DFT results

| formula | symmetry | functional | result |
|---|---|---|---|
| Ca1 Mg8 Sr3 | R3m | DFT (r2SCAN) | Vzz(Ca) 0.09 ×10²¹ V/m²; EFG asymmetry parameter η at the Ca site 0.00; magnitude of the Ca quadrupole coupling constant 0.093 MHz; position of the highest-frequency peak in the calcium NQR spectrum 0.020 MHz |
| C1 Mg1 Sc2 | P63/mmc | DFT (r2SCAN) | Vzz(Sc) 0.98 ×10²¹ V/m²; EFG asymmetry parameter η at the Sc site 0.00; magnitude of the Sc quadrupole coupling constant 5.23 MHz; position of the highest-frequency peak in the scandium NQR spectrum 1.12 MHz; Vzz(Mg) -1.20 ×10²¹ V/m²; EFG asymmetry parameter η at the Mg site 0.00 |
| Ag1 Al3 Zn3 | P63/m | DFT (r2SCAN) | Vzz(Ag) 1.82 ×10²¹ V/m²; EFG asymmetry parameter η at the Ag site 0.00; Vzz(Zn) 1.59 ×10²¹ V/m²; EFG asymmetry parameter η at the Zn site 0.41; magnitude of the Zn quadrupole coupling constant 4.68 MHz; position of the highest-frequency peak in the zinc NQR spectrum 1.36 MHz |
| Mn2PtN | Pmmn | DFT (r2SCAN) | Vzz(N) 0.83 ×10²¹ V/m²; EFG asymmetry parameter η at the N site 0.96; magnitude of the N quadrupole coupling constant 0.410 MHz; position of the highest-frequency peak in the nitrogen NQR spectrum 0.405 MHz |
| CaRh3ZnSi | P-6m2 | DFT (r2SCAN) | Vzz(Zn) -5.04 ×10²¹ V/m²; EFG asymmetry parameter η at the Zn site 0.00; magnitude of the Zn quadrupole coupling constant 14.9 MHz; position of the highest-frequency peak in the zinc NQR spectrum 4.46 MHz; Vzz(Si) -3.58 ×10²¹ V/m²; EFG asymmetry parameter η at the Si site 0.00 |
| Pd5 Sc2 Ti1 | Pbam | DFT (r2SCAN) | Vzz(Sc) -0.32 ×10²¹ V/m²; EFG asymmetry parameter η at the Sc site 0.13; magnitude of the Sc quadrupole coupling constant 1.71 MHz; position of the highest-frequency peak in the scandium NQR spectrum 0.365 MHz; Vzz(Ti) -3.70 ×10²¹ V/m²; EFG asymmetry parameter η at the Ti site 0.63 |
| Mg2 Sn1 Sr1 Zn1 | I4mm | DFT (r2SCAN) | Vzz(Sr) 3.11 ×10²¹ V/m²; EFG asymmetry parameter η at the Sr site 0.00; magnitude of the Sr quadrupole coupling constant 23.0 MHz; position of the highest-frequency peak in the strontium NQR spectrum 3.83 MHz; Vzz(Mg) 0.52 ×10²¹ V/m²; EFG asymmetry parameter η at the Mg site 0.95 |
| Br6 Cs2 Hg1 Pu1 | Pmmn | r²SCAN+U | Vzz(Cs) 3.13 ×10²¹ V/m²; EFG asymmetry parameter η at the Cs site 0.75; magnitude of the Cs quadrupole coupling constant 0.259 MHz; position of the highest-frequency peak in the cesium NQR spectrum 0.052 MHz |
| Al1 Eu1 O6 Te1 | P312 | DFT (r2SCAN) | Vzz(O) 10.1 ×10²¹ V/m²; EFG asymmetry parameter η at the O site 0.49; magnitude of the O quadrupole coupling constant 6.25 MHz; position of the highest-frequency peak in the oxygen NQR spectrum 1.80 MHz |
| Br4 Cl1 Rb5 | I4/mmm | r²SCAN+rVV10 | Vzz(Cl) -0.43 ×10²¹ V/m²; EFG asymmetry parameter η at the Cl site 0.00; magnitude of the Cl quadrupole coupling constant 0.843 MHz; position of the highest-frequency peak in the chlorine NQR spectrum 0.422 MHz |
| AsTeSe | C2/m | r²SCAN+rVV10 | Vzz(As) -8.95 ×10²¹ V/m²; EFG asymmetry parameter η at the As site 0.22; magnitude of the As quadrupole coupling constant 67.3 MHz; position of the highest-frequency peak in the arsenic NQR spectrum 33.9 MHz; Vzz(Te) 47.1 ×10²¹ V/m²; EFG asymmetry parameter η at the Te site 0.11 |
| B3 Co1 Nb1 | Cmcm | DFT (r2SCAN) | Vzz(Nb) -3.52 ×10²¹ V/m²; EFG asymmetry parameter η at the Nb site 0.96; magnitude of the Nb quadrupole coupling constant 27.2 MHz; position of the highest-frequency peak in the niobium NQR spectrum 4.18 MHz; Vzz(Co) 2.80 ×10²¹ V/m²; EFG asymmetry parameter η at the Co site 0.27 |
| Cs2 F12 Mg3 Np1 | R-3m | r²SCAN+U | Vzz(Cs) -0.123 ×10²¹ V/m²; EFG asymmetry parameter η at the Cs site 0.00; magnitude of the Cs quadrupole coupling constant 0.010 MHz; position of the highest-frequency peak in the cesium NQR spectrum 0.002 MHz; Vzz(Mg) 2.35 ×10²¹ V/m²; EFG asymmetry parameter η at the Mg site 0.15 |
| Ba1 Sb2 Se4 | Cc | r²SCAN+rVV10 | Vzz(Ba) -4.01 ×10²¹ V/m²; EFG asymmetry parameter η at the Ba site 0.39; magnitude of the Ba quadrupole coupling constant 22.9 MHz; position of the highest-frequency peak in the barium NQR spectrum 11.7 MHz |
| Ca1 F8 Y2 | Fmm2 | DFT (r2SCAN) | Vzz(Ca) 1.37 ×10²¹ V/m²; EFG asymmetry parameter η at the Ca site 0.59; magnitude of the Ca quadrupole coupling constant 1.35 MHz; position of the highest-frequency peak in the calcium NQR spectrum 0.279 MHz; Vzz(Y) -1.17 ×10²¹ V/m²; EFG asymmetry parameter η at the Y site 0.79 |
| Al1 H6 Na1 Sr1 | F-43m | DFT (r2SCAN) | Vzz(Na) 0.00 ×10²¹ V/m²; Vzz(Sr) 0.00 ×10²¹ V/m²; Vzz(Al) 0.00 ×10²¹ V/m²; Vzz(H) 0.46 ×10²¹ V/m²; EFG asymmetry parameter η at the H site 0.44; magnitude of the H quadrupole coupling constant 0.032 MHz |